Simulation summary

H at an interstitial site in amorphous In-Ga-Zn oxide (In:Ga:Zn = 2:1:2 at. ratio), 161-atom model no. 5 / HISS + transition-state theory with r2SCAN prefactors (remark: a learned potential made the glass; the activation energy is too high, to judge by measurements) / log10 of the diffusivity's Arrhenius prefactor in cm²/s (charge +1, 100 to 400 °C): -1.3
H at an interstitial site in amorphous Ga-Zn oxide (Ga:Zn = 1:5 at. ratio), 150-atom model no. 1 / DD-PBE0 + transition-state theory with r2SCAN prefactors (remark: a learned potential made the glass; the activation energy is too high, to judge by measurements) / log10 of the diffusivity's Arrhenius prefactor in cm²/s (charge +1, 100 to 400 °C): -0.5
H at an interstitial site in amorphous In-Ga-Zn oxide (In:Ga:Zn = 1:2:1 at. ratio), 171-atom model no. 1 / r2SCAN + transition-state theory (remark: a learned potential made the glass; the activation energy is too high, to judge by measurements) / log10 of the diffusivity's Arrhenius prefactor in cm²/s (charge +1, 100 to 400 °C): -1.1
H at an interstitial site in amorphous In-Ga-Zn oxide (In:Ga:Zn = 2:1:3 at. ratio), 162-atom model no. 5 / HISS + transition-state theory with r2SCAN prefactors (remark: a learned potential made the glass; the activation energy is too high, to judge by measurements) / log10 of the diffusivity's Arrhenius prefactor in cm²/s (charge +1, 100 to 400 °C): -0.8
V_O defect in amorphous In-Zn oxide, In/Zn = 2/1, 168-atom model no. 5 / r2SCAN + transition-state theory (remark: a learned potential made the glass; not checked against measurements; corrected for the glass's own relaxation) / log10 of the diffusivity's Arrhenius prefactor in cm²/s (charge +2, 100 to 400 °C): -1.3
H at an interstitial site in amorphous In-Ga oxide (In:Ga = 1:1 at. ratio), 180-atom model no. 3 / HSE06 + transition-state theory with r2SCAN prefactors (remark: a learned potential made the glass; the activation energy is too high, to judge by measurements) / log10 of the diffusivity's Arrhenius prefactor in cm²/s (charge +1, 100 to 400 °C): -0.7
H at an interstitial site in amorphous Ga-Zn oxide (Ga:Zn = 1:1 at. ratio), 162-atom model no. 1 / r2SCAN + transition-state theory (remark: a learned potential made the glass; the activation energy is too high, to judge by measurements) / log10 of the diffusivity's Arrhenius prefactor in cm²/s (charge +1, 100 to 400 °C): -1.1